| compound | symmetry | system | method | result |
|---|---|---|---|---|
| orthorhombic Ga₂Al₂PAs₃ | Fmm2, orthorhombic | biaxially strained by +1.5% in the (001) plane | r2SCAN+D4 | strain energy per atom 3.844 meV/atom; average in-plane stress (tensile positive) 1.837 GPa |
| wurtzite cadmium(II) selenide | - | uniaxial [112̄0] strain of +1.5%, laterally clamped | MS-B86bl | strain energy per atom 0.956 meV/atom; axial stress under uniaxial loading (tensile positive) 1.008 GPa |